Calculated properties

* rutile GeO2 (P42/mnm), N migration by the interstitial mechanism, path: the lowest for long-range travel, charge +1: r2SCAN (remark: not checked against measurements) lowest eigenvalue of the saddle-point elastic dipole tensor relative to the orientation-averaged ground state (positive for lattice expansion) -16.0 eV, ΔP2 (ΔP1 ≤ ΔP2 ≤ ΔP3), principal values of the saddle-point elastic dipole minus the orientation-averaged ground-state dipole, positive = expansive -5.7 eV, largest eigenvalue of ΔPij = Pij(saddle) − ⟨Pij(ground state)⟩ averaged over orientations (positive for lattice expansion) 16.8 eV
* fully strained Al₀.₂₅Ga₀.₇₅As epilayer on GaAs(001), mean line of the regular As atoms inside the GaAs in a stack: PBEsol on HSE06 geometries (remark: one small model of the interface; the alloy is an ordered stand-in) standard deviation of the site-resolved initial-state As 3d XPS shifts 0.00 eV
* MnP-type NiSi (Pnma), Cr on Ni's site: r2SCAN (remark: not checked against measurements) lowest principal value of the force dipole tensor (positive when it dilates the crystal) 2.2 eV, intermediate principal elastic dipole component (sign convention: positive = expansive) 3.5 eV, maximum eigenvalue of the elastic dipole tensor Pij (positive = expansive) 7.2 eV
* beta-Si₃N₄, Sb on the N site, N site with 3 Si ligands, mean bond length 1.74 Å, net spin moment 1 μB when the charge is +3 and 0 μB when it is +2, metastable geometry at charge +2: HSE06 (remark: it has rearranged away from the named sites; such barriers missed their lab check, and real ones can be far lower) classical hole-capture energy barrier from the crossing of the configuration-coordinate curves, initial charge +2 0.02 eV, hole capture barrier from Marcus theory (initial charge state +2) 0.03 eV
* anatase-type TiO₂ with Si occupying 1 of the Ti sites in 8 formula units, SG P-42m, σij = 0: HSE06 on r2SCAN+rVV10 geometries (remark: not checked against measurements) calculated energy gap 3.34 eV
* the gas-phase dissociative electron attachment e⁻ + AlMe3(C2H4) → AlMe2(C2H4)⁻ + CH3: PBE0-D3(BJ)//ωB97X-D3(BJ) (remark: not checked against measurements) thermodynamic energy threshold E_thr at 0 K 1.35 eV
* gaseous AsH2Br, name: bromoarsine: ωB97M-V without VV10//ωB97X-D3(BJ) (remark: not checked against measurements) rotationally averaged electronic polarisability in the static limit 8.31 Å^3
* w-ZnO with a 180° domain wall on (11-20), armchair inversion domain wall, biaxial strain of -2% normal to the polar axis: r2SCAN (remark: not checked against measurements) wall energy 220.3 mJ/m², domain-wall motion barrier per unit wall area 171.8 mJ/m², ΔP between the adjacent domains 186.8 μC/cm2